| Compound | Case | Method | Remark | Segregation energy from a substitutional site in bulk Mo (negative if bound) [eV] |
|---|---|---|---|---|
| Zr at the Σ13 (510)[001] STGB in bcc Mo | substituting for Mo 3.5 Å from the boundary plane, one solute atom per 0.76 nm² | DFT-r2SCAN | this method missed its lab check | -0.08 |